First-principles data

Q: What does LAK on r2SCAN geometries give for a Zn atom (with a share of the trapped electrons; neighbours O at 2.02, 2.03 and 2.10 Å; nearest metal Ga at 2.52 Å; 1.68 Å from the defect) at an O vacancy (charge 0; the missing O was bonded to 1 Ga and 2 Zn; nearest metals Ga at 1.6 Å, Zn at 1.7 Å, Zn at 2.4 Å, Zn at 2.8 Å and Zn at 2.8 Å) in amorphous Ga-Zn oxide (Ga:Zn = 1:5) (remark: such values missed their lab check; a learned potential made the glass)?
A: The quadrupole coupling C_Q of ⁶⁷Zn is 11.6 MHz and the field-gradient asymmetry η is 0.20.

Q: What does LAK on r2SCAN geometries give for a Zn atom (bonded to 4 O at 2.00 to 2.10 Å) in InGaZnO₄ (amorphous, quench rate = 270 K/ps) (defect-free, quenched sample 5) (remark: such values missed their lab check; a learned potential made the glass)?
A: The quadrupole coupling C_Q of ⁶⁷Zn is 15.9 MHz.